First-principles data

Compound, Symmetry, Case, Functional, Remark, Result
alpha-gallium(III) nitride, -, "lithium dopant on a gallium site complexed with the hydrogen interstitial (Li_Ga–H_i), total spin moment of 1 μB in the 0 charge state and 0 μB in the -1 charge state", DD-r²SCAN, "from an extrapolated curve; such barriers missed their lab check, and real ones can be far lower", "Marcus barrier for electron capture in charge state 0 1.81 eV; E_b,p (classical, CC diagram, q = -1 before capture) 0.04 eV; Marcus barrier for hole capture in charge state -1 0.01 eV"
amorphous InGaO_x (In/Ga = 1/1), -, "H atom (neighbours In at 1.78 Å (which has 5 O), Ga at 2.05 Å (4 O), In at 2.30 Å (4 O); nearest O at 2.34 and 2.40 Å) at interstitial H (charge -1; as H on metal; nearest metals In at 1.8 Å, Ga at 2.1 Å, In at 2.3 Å, Ga at 3.3 Å and In at 3.4 Å)", r²SCAN, "such values missed their lab check, which had only other elements; a learned potential made the glass; usually not the lowest form at this charge", NQCC C_Q for ²H 0.058 MHz; electric field gradient asymmetry parameter 0.36
"Ge-doped, O-deficient polar orthorhombic Pca2_1 ZrO2 with Ge on 3.12% of cation sites and uncompensated vacancies on 1.56% of O sites", -, "0 GPa, one Zr31GeO63 quasirandom supercell, spatially uniform +P to −P switching, cross-plane oxygen motion through Pbcm", PBEsol, not checked against measurements, "polarization switching barrier 129.2 meV per formula unit; reaction energy of polarization switching, E_final − E_initial, without dopant rearrangement -0.1 meV per formula unit; ½ΔP on switching, c-axis component 67.8 μC cm⁻²"
ZnInGaO4, R3m, "vanadium (V, which isn't a vacancy) on In's site", r²SCAN, -, Bader charge on V for defect charge state q = +2 2.38 e; Bader charge on V for defect charge state q = +1 2.24 e; Bader charge on V for defect charge state q = 0 1.96 e
gaseous ReO, -, name: rhenium monoxide, ωB97X-D3(BJ), a ground state's spin is unsure; lacks the spin-orbit correction, Re–O distance 1.674 angstrom
bare Mo(110), -, "reaction MoO2Cl2 → MoO2Cl* + Cl* at a full inhibitor layer of C6H6 (bound by C6H6 → C6H5* + ½ H2; 2.6 per nm²), less one molecule per cell,, 1.54 nm² cell, gas at 10 Pa", transition-state theory on rev-vdW-DF2//r²SCAN+rVV10, not checked against measurements; with estimated vibrations, "lg(r_f / s⁻¹) per site, reverse reaction excluded, T = 400 °C 4.2"
*AlI2 → *AlI + *I on theta-CuAl2(001) (Al-terminated), -, -, r²SCAN+rVV10//rev-vdW-DF2, this method puts whole depositions too far uphill, ΔE_rxn (species adsorbed separately) 0.10 eV
MeSO3H adsorbed on bare Ru(0001), -, associative (non-dissociative) adsorption at 0.99 nm⁻², vdW-DF2, "at best metastable, as a reacted form is lower in r2SCAN+rVV10", shortest bond from adsorbate O to surface Ru 2.52 angstrom
Mg + Ru system (two neutral atoms in free space), -, "zero of energy at infinitely separated atoms, lowest electronic state obtained", scalar-relativistic CCSD(T), not checked against measurements, interatomic potential energy U(r) at r = 2.4 Å -0.605 eV
gaseous GeF(OH), -, name: fluoro(hydroxo)germanium, ωB97M-V//ωB97X-D3(BJ), -, Ge-centred 4p character of the orbital holding the additional electron in the structurally relaxed anion 85 %; O-centred 2p character of the orbital holding the additional electron in the structurally relaxed anion 7 %; weight of the relaxed anion's excess-electron orbital outside the span of the occupied free-atom shells 4 %; RMS orbital radius of the additional electron in the relaxed negative ion 2.2 angstrom
β-silicon nitride, "P6_3/m, #176", tin dopant on a silicon site (SnSi), DD-RSH-CAM, this charge state isn't settled, "shortest Sn–N bond length, q = -4 2.10 angstrom; displacement of Sn from the lattice site in charge state -4 1.71 angstrom"
reaction Ni(EtCp)2* + O* → Ni(cyclo[C(CHCH3)CHCHCHCH])(EtCp)* + OH* on Ni(111), -, -, harmonic transition-state theory on rev-vdW-DF2, "this method missed its lab check on barriers; the barrier may be too low, as DFT didn't follow the whole path", "log10 of the forward rate coefficient in s⁻¹ per surface site at 200 °C, for unit coverages of the reactants 4.2; log10 of the forward rate coefficient in s⁻¹ per surface site at 300 °C, for unit coverages of the reactants 5.7; log10 of the forward rate coefficient in s⁻¹ per surface site at 400 °C, for unit coverages of the reactants 6.8; log10 of the site-normalized backward rate constant in s⁻¹ at unit coverages, 300 °C -7.7"
N2O adsorbed on Rh(111) already carrying 6.0 Cl adatoms per square nanometre, -, 1.01 nm² surface supercell, r²SCAN+rVV10//rev-vdW-DF2, the same calculation in rev-vdW-DF2 missed its lab check on clean surfaces; the slab's lower magnetic state isn't used, adsorption energy ΔE_ads (exothermic negative) -0.66 eV; change in E_ads with respect to the pristine surface (positive = less strongly bound) 0.13 eV
gas-phase dissociation PH2Me⁺ → PHMe⁺ + H, -, -, ωB97M-V//ωB97X-D3(BJ), not checked against measurements, fragmentation energy at 0 K 3.03 eV
pristine TiN(100) against an amorphous SiO2 surface carrying 4.1 OH groups per nm², -, "initial uptake of tricarbonyl(1,3-cyclohexadiene)ruthenium with no inhibitor, partial pressure of the precursor: 10 Pa", transition-state theory on r²SCAN+rVV10 (no better than guessing on published processes), "this method missed its lab check on sticking probabilities; first steps on ideal surfaces, not a film's selectivity; one patch of a glass that a learned potential made; the limits are for a further step that takes 1 s or no time; the slab has a lower form; this approach missed its lab check on selectivity; uptake on SiO2 may be too low; uptake on TiN(100) may be too high", "lower-bound log₁₀ uptake-rate ratio, TiN(100)/SiO2, at 150 °C 3.9; lower-bound log₁₀ uptake-rate ratio, TiN(100)/SiO2, at 250 °C 3.2; lower-bound log₁₀ uptake-rate ratio, TiN(100)/SiO2, at 350 °C 2.7; log10(r_TiN(100)/r_SiO2) upper bound (150 °C) 11.7; log10(r_TiN(100)/r_SiO2) upper bound (250 °C) 13.5; log10(r_TiN(100)/r_SiO2) upper bound (350 °C) 11.9"
amorphous InZnO_x (In/Zn = 1/3), -, "H atom (neighbours Zn at 1.74 Å (which has 4 O), Zn at 1.76 Å (4 O); nearest O at 2.41 and 2.43 Å) with the most spin in its sphere at interstitial H (charge 0; as H on metal; nearest metals Zn at 1.7 Å, Zn at 1.8 Å, Zn at 2.5 Å, Zn at 2.8 Å and Zn at 2.8 Å)", HSE06 on r²SCAN geometries, a learned potential made the glass; the structure isn't a minimum in HSE06; this form is never the stable one in HSE06, ¹H Fermi contact hyperfine coupling 848 MHz; ¹H A-tensor principal value (smallest by absolute value) 846 MHz; ¹H HFCC (intermediate-magnitude principal component) 848 MHz; principal hyperfine parameter A_ii of ¹H (largest in magnitude) 851 MHz